aqueous exchange reaction with reactants H₂SO₄ + Ti(OH)₃(NHTi(OH)₃) and products Ti(OH)₃(OS(O)₂(OH)) + Ti(OH)₃(NH₂), undissociated solutes at 1 mol L⁻¹ in pure water, no explicit solvent molecules by DLPNO-CCSD(T)/CBS//B3LYP-D4 plus ωB97M-V/SMD solvation (remark: checked against only a few measurements) → Gibbs energy of reaction at 25 °C -93.3 kJ/mol
gas-phase DI process e⁻ + Zn(SH)₂ → 2e⁻ + Zn(SH)⁺ + SH by ωB97M-V//ωB97X-D3(BJ) (remark: not checked against measurements) → thermochemical threshold energy at 0 K 11.71 eV
c-boron nitride, B_N, defect charge of +2 by r²SCAN (remark: such values missed their lab check, which had only other elements) → initial-state B 1s binding-energy shift from the perfect crystal (one atom 0.0 Å from the defect's centre) 0.66 eV, initial-state B 1s binding-energy shift from the perfect crystal (one atom 1.6 Å from the defect's centre, the lower in value of 2 sorts there) 0.13 eV, initial-state B 1s binding-energy shift from the perfect crystal (one atom 1.6 Å from the defect's centre, the higher in value of 2 sorts there) 0.30 eV, initial-state B 1s binding-energy shift from the perfect crystal (mean over 2 atoms 2.0 Å from the defect's centre) 1.79 eV
gas-phase dissociative electron attachment e⁻ + PdMe2 → PdMe⁻ + CH3 by CCSD(T)//ωB97X-D3(BJ) (remark: not checked against measurements) → thermochemical threshold energy at 0 K 1.01 eV
ZnO (space group P63mc), I2 stacking fault on (0001), under 3% tensile strain along the plane's normal, counting the work against that constant stress by LDA on r²SCAN geometries → step in an electron's potential energy across the fault (going towards the cation face) -0.103 eV
homogeneous gas reaction Ti(CH₃)Cl₃ + H → Ti(CH₃)Cl₂ + HCl (abstraction by H) by ωB97M-V//ωB97X-D3(BJ) (remark: this method missed its lab check on transition metals' reaction enthalpies) → reaction enthalpy at 298 K -42.8 kJ/mol, Gibbs energy of reaction at 100 °C and 1 bar -65.3 kJ/mol, Gibbs energy of reaction at 200 °C and 1 bar -70.5 kJ/mol, Gibbs energy of reaction at 300 °C and 1 bar -75.2 kJ/mol, Gibbs energy of reaction at 400 °C and 1 bar -79.6 kJ/mol
aqueous [AuBr4]⁻, square planar, singlet by B3LYP-D4/C-PCM with no outer waters → zero-point energy 7.5 kJ/mol, harmonic wavenumber of the symmetric stretch of the bonds to Au 194 cm-1, coordination number of Au 4
three-coordinate N bonded to three Si atoms in place of a dangling-bond Si near the HfO₂/Si(001) boundary, 0.7 Å inside the Si from interface 2, where its bottom (001) surface meets HfO₂ by HSE (remark: one site in one model; its depth differs with its charge) → net spin moment (charge state -1) 1 μB, length of the N atom's shortest bond, to Si (charge state -1) 1.761 Å, intrinsic atomic orbital (IAO) charge of the N atom (charge state -1) -1.06 e, largest Hirshfeld spin of one atom, on Si (charge state -1) 0.53 μB
gas-phase dissociative electron attachment e⁻ + As(SiMe3)Cl2 → AsCl2 + SiMe3⁻ by PBE0-D3(BJ)//ωB97X-D3(BJ) (remark: not checked against measurements) → thermochemical threshold energy at 0 K 1.98 eV
oxygen-deficient ferroelectric o-phase HfO₂ (Pca2_1), uncompensated, O-site vacancy fraction 1.56%, Hf₃₂O₆₃ cell, single-domain (111) film at -2% equibiaxial strain, index 1 for the long axis and 3 for the direction of polarization with respect to fluorite by r²SCAN (remark: not checked against measurements) → elastic constant C44 100 GPa, elastic constant C55 104 GPa, elastic constant C66 147 GPa
gas-phase dissociative ionization e⁻ + HfCpCl → HfCl⁺ + Cp + 2 e⁻ by ωB97M-V//ωB97X-D3(BJ) (remark: not checked against measurements; a ground state's spin is unsure; spin-contaminated) → thermochemical threshold energy at 0 K 11.61 eV
gaseous AlH3(thf), name: trihydrido(tetrahydrofuran)aluminium by CCSD(T)//ωB97X-D3(BJ) (remark: not checked against measurements) → vertical ionization energy 9.86 eV, adiabatic ionization energy 8.50 eV
a free-standing (110) film of 10 cation layers cut from rock salt (Fm-3m) MgO, 2×2 cell, with 2 × (O replaced by NH) on each face per 50 Å² cell by one-shot HSE06 on r²SCAN+rVV10 orbitals and geometries (remark: not checked against measurements; sensitive to the arrangement of H; the k-mesh can miss a band edge) → electron affinity (from the bulk band edge, face with the higher vacuum level) 0.27 eV, electron affinity (from the bulk band edge, face with the lower vacuum level) 0.05 eV
orthorhombic germanium selenide, Cᵢ by DD-RSH-CAM (remark: a lower state may be missing; a further charge may be stable; this method missed its lab check) → lowest stable charge -2 e
gaseous RhH2Cl(CO)2 by ωB97X-D3(BJ) (remark: a species has a lower, rearranged form) → dipole moment 3.96 D
the aqueous cleavage of the Si-O bond of Si(OSiH3)(CH3)2-OSiH3 (a cluster model of a low-k organosilicate) by water (helped by H3PO4), 3 further explicit waters, etchant at 1 mol/L, direct path with no adduct by ωB97M-V/SMD//B3LYP-D4 (remark: this method missed its lab check) → electronic energy of the reactant complex relative to the separated reactants -38.9 kJ/mol, electronic energy of the transition state relative to the separated reactants (Si-O forms, Si-O breaks and 4 H transfers) 43.8 kJ/mol, electronic energy of the product complex relative to the separated reactants -29.8 kJ/mol
gas-phase insertion Pt(MeCp)(CH3)3 + SiH2 → Pt(SiH2CH3)(MeCp)(CH3)2 by transition-state theory with Eckart tunneling on ωB97M-V//ωB97X-D3(BJ) (remark: this method missed its lab check on rates; a lower saddle may exist; may be far slower at low pressure) → log10 of the reaction probability per collision (100 °C, high-pressure limit) -8.1, log10 of the reaction probability per collision (200 °C, high-pressure limit) -7.6, log10 of the reaction probability per collision (300 °C, high-pressure limit) -7.2, log10 of the reaction probability per collision (400 °C, high-pressure limit) -6.9
cubic copper (Cu) (space group Fm-3m, #225) by PBEsol + Boltzmann transport with electron-phonon scattering (remark: the same calculation in r2SCAN missed its lab check on Hall coefficients for a constant mean free path) → ordinary weak-field Hall coefficient at 295 K (negative if electron-like) -0.389 ×10⁻¹⁰ m³/C, phonon-limited Hall mobility at 295 K 24 cm²/(V s)
amorphous multicomponent oxide with In, Ga and Zn cations in a mole ratio of 1:3:2, Ga atom (neighbours O at 1.79, 1.82 and 1.86 Å; nearest metal Ga at 2.72 Å; 1.69 Å from the defect) at an O vacancy holding one H (charge 0; as H on metal; the missing O was bonded to 3 Ga; nearest metals Ga at 1.7 Å, Ga at 2.0 Å, Ga at 2.1 Å, Ga at 3.4 Å and Ga at 3.6 Å) by LAK on r²SCAN geometries (remark: not checked against measurements; a learned potential made the glass; the isotropic part lacks core polarization; this form is never the stable one in HSE06) → isotropic ⁶⁹Ga hyperfine coupling 768 MHz, principal ⁶⁹Ga hyperfine value (smallest in size) 714 MHz, principal ⁶⁹Ga hyperfine value (middle in size) 717 MHz, principal ⁶⁹Ga hyperfine value (largest in size) 872 MHz
cubic tantalum (Ta) (space group Im-3m, #229), [100] tensile deformation with full transverse and shear relaxation by r²SCAN → transverse strain (perpendicular to the load and to [010], at 15% tensile strain) -5.0 %, transverse strain (perpendicular to the load and to [010], at 16.4% tensile strain) -5.4 %, transverse strain (perpendicular to the load and to [010], at 17.5% tensile strain) -5.8 %, transverse strain (perpendicular to the load and to [010], at 18.1% tensile strain) -6.0 %, transverse strain (perpendicular to the load and to [010], at 18.8% tensile strain) -6.2 %, transverse strain (perpendicular to the load and to [010], at 20% tensile strain) -6.7 %
O vacancy with added H near the interface of La-doped HfO2/SiO2 on Si(001), 0.2 Å into the amorphous HfO2 from interface 2, the first interface of SiO2 with HfO2 by r²SCAN (remark: one site in one model; shallow levels aren't counted; the passivant doesn't stay bonded at the defect; includes a wider rearrangement of the stack; its depth differs with its charge) → stable charge with the Fermi level at the VBM of Si 3 e, stable charge with the Fermi level at the CBM of Si 1 e
H₃PO₄-aided reaction of Si(NH₂)₃-NHSi(NH₂)₃ (SiN cluster model) with liquid water to break the Si-N bond, with 3 extra explicit water molecules and 1 M etchant, via an associative route by ωB97M-V/SMD//B3LYP-D4 (remark: this method missed its lab check) → electronic energy of the reactant complex relative to the separated reactants -102.8 kJ/mol, electronic energy of the first transition state relative to the separated reactants (Si-O forms) -92.6 kJ/mol, electronic energy of the first intermediate relative to the separated reactants (adduct) -115.1 kJ/mol, electronic energy of the second transition state relative to the separated reactants (H transfer) -108.3 kJ/mol, electronic energy of the second intermediate relative to the separated reactants (adduct) -126.6 kJ/mol, electronic energy of the third transition state relative to the separated reactants (H transfer) -100.5 kJ/mol
t-HfO₂ (space group P42/nmc) with 6.25% Sn on cation sites and 3.12% uncompensated V_O per O site, zero external stress, random alloy modelled by one Hf₃₀Sn₂O₆₂ SQS by GGA-PBEsol (remark: not checked against measurements) → shortest edge of the pseudocubic cell 5.058 Å, middle edge of the pseudocubic cell 5.064 Å, longest edge of the pseudocubic cell 5.184 Å
baddeleyite (zirconia), Oᵢ, charge -2, atom: O with 3 Zr at 2.09 to 2.20 Å and 5 O at 2.36 to 2.62 Å, part of the defect by PBEsol ΔSCF on r²SCAN geometries (remark: such values missed their lab check) → core-level O 1s binding-energy shift (relative to the mean over O's sites in the perfect crystal) -1.26 eV